AsCeORu (P4/nmm, tetragonal); MS1; magnetic moment per atom 0.19 Bohr magnetons per atom
CdMgPb2Se6Sn2 (C2, monoclinic); DFT-HSE06 (remark: doubtful: it includes the strain energy of another functional's geometry); formation energy from the elements -0.64 eV/atom
Mg2ZrCu (Cmcm); SevenNet-l3i5 (machine-learned potential); Debye temperature ΘD from the average sound velocity 267.6 K
BaCa2NP (P4/mmm, tetragonal), external pressure of 6 GPa; HSE12s; calculated VBM–CBM gap 0.41 eV
Hf2InO6Rb (P4/mmm, tetragonal); DFT-PBEsol; volumetric mass density 7.312 g/cc; average nearest-neighbor distance ⟨dNN⟩ 2.148 Å; a-axis lattice constant 6.060 Å; lattice parameter c 4.040 Å; average distance from the In site to its 4 nearest neighbors 2.082 Å
PtS6Se2Zr3 (P3m1, trigonal); r2SCAN+D3(BJ); hole eff. mass (directional harmonic avg.) 2.029 m0
Br2F2Ru (Cmmm, orthorhombic); optB88-vdW (remark: not the ground state); incompressibility 26 GPa
C14H24Ge2 (C2/m, monoclinic); HSE06+D3; calculated Eg (direct) 5.814 eV; hole eff. mass (directional harmonic avg.) 2.810 m0
Co6NiPt (P-6m2, hexagonal); DFT (LDA); volume per atom 10.7 A^3/atom
STaTe (F-43m, cubic); DFT-HSE06; N(E) within ~0.4 eV of EF 0.536 states/eV per atom
Cl8PbSrZn2 (I-4, tetragonal); DFT-HSE06; calculated VBM–CBM gap 5.49 eV
GdP2Sc (R-3m, rhombohedral); MACE-MPA-0 (machine-learned potential); isotropic shear modulus μ (Hill approximation) 63.55 GPa; E_VRH 153.3 GPa; c11 171.3 GPa; c12 41.68 GPa; c13 51.19 GPa; c33 153.0 GPa